{"formula": "Li2AgCl3", "sg": "Immm", "xc": "PBEsol", "lowest optical phonon at the zone centre (negative if imaginary) [cm⁻¹]": -105.2, "mean electronic relative permittivity": 3.710, "long-wavelength refractive index (mean over directions)": 1.926}
{"formula": "Fe2Pb2OS2F2", "sg": "I4/mmm, #139", "case": "-3% (001) biaxial strain", "xc": "PET-OMat-S (machine-learned potential)", "lowest optical phonon at the zone centre (negative if imaginary) [cm⁻¹]": 42.23}